HSE06+D3(BJ)//r2SCAN+rVV10 predicts that a 6-atom Mn cluster on monolayer WSe2 (unreacted with the surface) (remark: the same calculation in r2SCAN+rVV10 missed its lab check; the program warned about an electronic state; the flat form isn't level) has an energy of the heaped or upright form less the flat-lying form of 0.04 eV.

r2SCAN+rVV10 predicts that 4-atom Mn cluster on the Cu(111) surface (unreacted with the surface) (remark: this method missed its lab check) has an energy of the heaped or upright form less the flat-lying form of 1.05 eV.

r2SCAN+rVV10 predicts that a 3-atom Ni cluster on monolayer 1T-HfS2 (unreacted with the surface) (remark: this method missed its lab check) has an energy of the heaped or upright form less the flat-lying form of 2.18 eV.

r2SCAN+rVV10 gives a 4-atom Cu cluster on monolayer MoSe2 (unreacted with the surface) (remark: this method missed its lab check) an energy of the heaped or upright form less the flat-lying form of 0.08 eV.

RPBE gives 2-atom Au cluster on the Ru(0001) surface (unreacted with the surface) (remark: the same calculation in r2SCAN+rVV10 missed its lab check) an energy of the heaped or upright form less the flat-lying form of 1.32 eV.

r2SCAN+rVV10 predicts that a 4-atom Au cluster on θ-TaN(0001) with a full layer of NH in the sites of the next N (unreacted with the surface) (remark: this method missed its lab check; a larger cell may hold a lower, longer shape; the program warned about an electronic state; the slab's magnetism may be an artefact; an idealized termination) has an energy of the heaped or upright form less the flat-lying form of -0.49 eV.

r2SCAN+rVV10 gives Al_5 on TiN(111) with the next N plane completely substituted by O (unreacted with the surface) (remark: this method missed its lab check; a larger cell may hold a lower, longer shape; an idealized termination; the flat form isn't level) an energy of the heaped or upright form less the flat-lying form of -0.32 eV.

DFT (PBEsol) gives a 4-atom W cluster on Pt(111) (unreacted with the surface) (remark: the same calculation in r2SCAN+rVV10 missed its lab check) an energy of the heaped or upright form less the flat-lying form of 1.07 eV.

RPBE gives tungsten cluster (n = 5) on a bare ZrN(100) substrate (unreacted with the surface) (remark: the same calculation in r2SCAN+rVV10 missed its lab check; the program warned about an electronic state) an energy of the heaped or upright form less the flat-lying form of -1.25 eV.

HSE06+D3(BJ)//r2SCAN+rVV10 predicts that Ag 6-atom cluster on dimerized Si(100)-(2×1) carrying a single H on every dimer atom (unreacted with the surface) (remark: the same calculation in r2SCAN+rVV10 missed its lab check; rests on an intact structure that is metastable against reacting with the surface; the flat form isn't level) has an energy of the heaped or upright form less the flat-lying form of -0.16 eV.

DFT (PBEsol) predicts that the Ir_2 cluster on α-cristobalite SiO2(101) (4.9 NH2/nm²) (unreacted with the surface) (remark: the same calculation in r2SCAN+rVV10 missed its lab check; may include a change of the surface itself; rests on an intact structure that is metastable against reacting with the surface; the surface is metastable, as it has a lower form) has an energy of the heaped or upright form less the flat-lying form of 0.63 eV.

r2SCAN+rVV10 gives an adsorbed tin cluster of 4 atoms on clean α-Al2O3(0001) (unreacted with the surface) (remark: this method missed its lab check; the flat form isn't level) an energy of the heaped or upright form less the flat-lying form of 0.53 eV.

r2SCAN+rVV10 gives a 6-atom Ta cluster on a free monolayer of MoS2, with one top S in 16 missing (unreacted with the surface) (remark: this method missed its lab check; rests on an intact structure that is metastable against reacting with the surface; the flat form isn't level) an energy of the heaped or upright form less the flat-lying form of -1.76 eV.

DFT (PBEsol) predicts that a 4-atom Ni cluster on bare GaN(10-10) (unreacted with the surface) (remark: the same calculation in r2SCAN+rVV10 missed its lab check) has an energy of the heaped or upright form less the flat-lying form of 0.74 eV.

DFT (PBEsol) predicts that a 4-atom Sb cluster on W(110) (unreacted with the surface) (remark: the same calculation in r2SCAN+rVV10 missed its lab check; a much lower form may have been missed; a larger cell may hold a lower, longer shape) has an energy of the heaped or upright form less the flat-lying form of 4.92 eV.

rev-vdW-DF2 predicts that a 4-atom Mn cluster on bare monoclinic HfO2(-111) (unreacted with the surface) (remark: the same calculation in r2SCAN+rVV10 missed its lab check; its magnetic state differs between methods) has an energy of the heaped or upright form less the flat-lying form of -0.12 eV.